DFT results

compound  symmetry  method  remark  mixing enthalpy with respect to C2/m NbV₃Se₈ and C2/m NbTa₃Se₈ [meV per atom]
triclinic NbTaV₂Se₈  P-1  optB88-vdW  doubtful: it includes the strain energy of another functional's geometry  -2.808